First-principles data

PBE gives Sr2TiNbO6 [P4/mmm, no. 123] (+1.5% biaxial strain in (001), no Poisson relaxation) a computed energy gap of 0.0 eV.
HSE06@PBE predicts that BiSbO4 [Cmmm, no. 65] (uniaxially strained by +0.8% along [010]) has a computed energy gap of 1.9 eV.
HSE06 predicts that a sheet of Ge2SSe (+1.5% biaxial strain in its plane) has a computed energy gap of 1.6 eV.
r2SCAN+D4 predicts that SiS2-type BeBr2 has a computed energy gap of 6.0 eV.
r2SCAN predicts that K4SnO4 [P-43m] has a computed energy gap of 3.2 eV.
PBEsol gives Mn2TiO4 [Fd-3m, no. 227] (using the Fe2TiO4 cell parameters) a computed energy gap of 0.0 eV.
PBEsol predicts that Zr2Fe3Ga [P6_3/mmc, no. 194] (ε_biax = +0.8% in the (10-10) plane) has a computed energy gap of 0.0 eV.
r2SCAN+D3(BJ) predicts that a nanosheet of CaZnCl4 has a computed energy gap of 5.0 eV.
HSE06@PBE gives InAl2P3 [Cmc2_1, no. 36] (ε_biax = -0.75% in the (001) plane) a computed energy gap of 2.5 eV.
r2SCAN predicts that GaTaCSn [P3m1, no. 156] (under 1.5 GPa) has a computed energy gap of 0.0 eV.
PBEsol gives layered LiCoO2 [R-3m] (at 10 GPa) (remark: doubtful) a computed energy gap of 1.1 eV.
HSE06@PBE gives Zr2GeSiO8 [I-4] (+1.2% uniaxial strain along [110]) a computed energy gap of 6.0 eV.
HSE06 predicts that a sheet of CrSe2 (remark: not the ground state) has a computed energy gap of 0.0 eV.
GW (G₀W₀@PBE) predicts that MgCd2S2Se [P3m1] has a computed energy gap of 1.9 eV.
PBE gives NbTi2O6 [P-3m1] a computed energy gap of 0.0 eV.
LDA gives a nanosheet of MoTe2 (uniaxial ΔL/L0 = +3% along the in-plane direction orthogonal to a shortest lattice vector) a computed energy gap of 1.1 eV.